Calculated properties

Compound  Space group  Method  Result
InSbGeS$_{4}$  R3m, No. 160  rVV10  ΔH$_{f}$ -0.5 eV atom⁻¹
HfZrCSb  P6$_{3}$mc, No. 186  PET-OMat-S (machine-learned potential)  modulus of rigidity (Hill average) 66.06 GPa; Young's modulus (Voigt–Reuss–Hill average) 170.8 GPa; second-order elastic constant C$_{11}$ 207.6 GPa; second-order elastic constant C$_{12}$ 104.9 GPa; second-order elastic constant C$_{13}$ 98.29 GPa; second-order elastic constant C$_{33}$ 217.5 GPa
NiAs-type magnesium monosulfide  -  r2SCAN0  calculated lowest direct bandgap 5.931 eV
MoSi2-type Ti$_{2}$Zn  -  r2SCAN meta-GGA  DOS near E$_{F}$ (about ±0.4 eV) 0.779 states/eV per atom; maximum zone-centre vibrational frequency of the computational cell 287.9 cm^-1